Computed values

At the r2SCAN level, Ni1 Pt1 (R-3m) (+2.25% biaxial strain in the (10-10) plane, other dimensions held) shows a lowest optical phonon at the zone centre (negative if imaginary) of 115.1 cm⁻¹.

At the PBEsol level, Cu1 Pd1 Zr1 (I4mm) shows a lowest optical phonon at the zone centre (negative if imaginary) of 141.6 cm⁻¹.

At the LDA+SOC level, Cs2MgPbSe4 (I-42m) (on the lattice of Cs2MgPbTe4) shows a lowest optical phonon at the zone centre (negative if imaginary) of 25.75 cm⁻¹.

According to PBEsol, Ta2NbRu6Pt3 (C2/m) (at 4 GPa) has a lowest optical phonon at the zone centre (negative if imaginary) of 99.28 cm⁻¹.

According to r2SCAN, In1 O4 P1 (Cmmm) (+5.4% shear strain between [010] and [100]) (remark: doubtful: two programs disagree under PBEsol) has a lowest optical phonon at the zone centre (negative if imaginary) of -137.5 cm⁻¹.

At the PET-OMat-S (machine-learned potential) level, Cd3 S3 Te1 Zn1 (P3m1) (-3% biaxial strain in the (0001) plane) shows a lowest optical phonon at the zone centre (negative if imaginary) of 23.41 cm⁻¹.

At the r2SCAN level, Cd1 Mg1 S3 Zn1 (R3m) shows a lowest optical phonon at the zone centre (negative if imaginary) of 45.01 cm⁻¹, a mean lattice thermal conductivity at 300 K of 8.957 W/(m K), a lattice thermal conductivity across the c axis at 300 K of 10.15 W/(m K), a lattice thermal conductivity along the c axis at 300 K of 6.566 W/(m K) and a mean lattice thermal conductivity at 300 K with a single isotope of each element of 9.307 W/(m K).

According to LDA, CsIn2 (Imma) has a lowest optical phonon at the zone centre (negative if imaginary) of 41.71 cm⁻¹.